## tetragonal Ru2Y6N3 (space group P4/mmm, #123)
r2SCAN+rVV10 results
average volume per atom: 17.8 Å³ per atom

## Sc2TcAl (space group Fm-3m)
DFT (PBE) results
average volume per atom: 18.1 Å³ per atom

## orthorhombic PdNb9 (space group Cmmm, #65)
r2SCAN+rVV10 results
average volume per atom: 17.5 Å³ per atom

## HgZnO2 (space group P-4m2)
optB86b-vdW results
mass density: 8.48 g/cc
signed distance to the hull of all other phases (positive above): 100 meV per atom
density of states at the Fermi level: 0.03 per eV per atom

## rhombohedral BaGe7P12 (space group R-3, #148)
hybrid DFT (HSE06) results
calculated direct gap E_g^dir: 1.74 eV

## NaLiI2 (space group Pmn21)
DFT (r2SCAN) results
maximum thickness-mode coupling k_t² for longitudinal bulk acoustic waves: 20.4 %
maximum longitudinal piezoelectric strain coefficient: 65.3 pC/N
highest longitudinal piezoelectric stress constant: 0.57 C/m2
maximum longitudinal piezoelectric voltage coefficient: 521.1 mV m/N
piezoelectric d coefficient for hydrostatic loading: 22.6 pC/N
largest shear piezoelectric strain constant: 67.9 pC/N

## Li7CBr3 (space group P6/mmm)
r2SCAN+rVV10 results
magnetization M: 0.00 μB per atom

## CaMgTe2 (space group R-3m)
r2SCAN+rVV10 results
average volume per atom: 28.9 Å³ per atom

## monoclinic Nb2Se3S3 (space group Pm, #6)
DFT (PBE) results
average volume per atom: 21.9 Å³ per atom

## AgAu3S2 (space group R-3m)
hybrid DFT (HSE06) results
calculated direct gap E_g^dir: 2.37 eV
calculated band gap including spin-orbit coupling: 1.97 eV

## tetragonal ZnSrSbF (space group P4/nmm, #129)
hybrid DFT (HSE06) results
formation energy: -1.91 eV atom⁻¹

## zinc-blende cadmium(II) telluride (space group F-43m, #216), temperature: 300, bands: hse06, carriers: electrons, doping: 19
phonons at Γ and the response to a field (r2SCAN) results
static permittivity entered in the AMSET transport calculation: 10.7
effective polar optical phonon energy: 20 meV